[r2SCAN meta-GGA] LaBiO4 in C2/c: net magnetization = 0.0 Bohr magnetons per atom
[r2SCAN meta-GGA] Al5Si in Cmmm: r2SCAN resistivity of a square wire of width 8 nm at 300 K, including any spin-orbit correction = 12.7 micro-ohm cm, Drude relaxation time at 300 K (r2SCAN, with any spin-orbit correction) = 8.2 fs, ρph(77 K) from Ziman's formula (r2SCAN, with any SOC correction) = 0.56 micro-ohm cm, plasma frequency ωp (r²SCAN, with any spin-orbit correction) = 11.10 eV, temperature coefficient of the phonon-limited resistivity at 300 K = 0.385 % per K, ratio of worst-direction to best-direction resistivity in r2SCAN, after any SOC correction = 1.08